{"formula": "bare copper (100) substrate", "case": "band of the antisymmetric C-H stretch of CH3 bonded to Si (6 modes per cell) at the reacting site after the step SiMe3(NMe2) → SiMe3* + NMe2*, 1.0 nm² cell", "xc": "r2SCAN+rVV10", "remark": "the product may have lower forms", "average length of the bonds undergoing the stretching vibration [Å]": 1.096, "k_∥ (Cartesian, interatomic, along the bond) [eV/Å²]": 29.6}
{"formula": "amorphous InGaZnO4 with a surface OH density of 6.9 nm⁻²", "case": "band of the W-F stretch of F bonded to W (mixed with the bend of OH bonded to two Zn; the lower in wavenumber of 2 such; one mode per cell) at the reacting site before the step O-H* + O-WF5* → (O)2WF4* + HF (earlier: WF6 binds at O-H and loses F as HF), 1.2 nm² cell", "xc": "rev-vdW-DF2", "remark": "one small patch, and a learned potential made the glass", "average length of the bonds undergoing the stretching vibration [Å]": 1.924}
{"formula": "bare rhodium (111) substrate", "case": "band of the antisymmetric Hf-Cl stretch of Cl bonded to Hf and Rh (one mode per cell) at the reacting site after the step HfCl4 → HfCl3* + Cl*, 1.0 nm² cell", "xc": "r2SCAN+rVV10", "remark": "the product may have lower forms", "average length of the bonds undergoing the stretching vibration [Å]": 2.401}
{"formula": "bare iridium (111) substrate", "case": "band of the Ru-O stretch of O bonded to Ru (one mode per cell) at the reacting site after the step RuO4 → RuO3* + O*, 1.0 nm² cell", "xc": "DFT-PBEsol", "remark": "the product may have lower forms", "average length of the bonds undergoing the stretching vibration [Å]": 1.673}